Computed values

rev-vdW-DF2 run on α-cristobalite SiO2(101) surface with 4.9 single silanol groups per nm², band of the antisymmetric Si-Cl stretch of Cl bonded to Si (2 modes per cell) at the reacting site after the step O-H* + Si(nPr)Cl3 → O-SiCl3* + C3H8, cell covering 1.6 square nanometres (remark: not checked against measurements; the product may have lower forms) finished: absolute IR intensity A per cell (E-field perpendicular to the surface) = 0.8 km/mol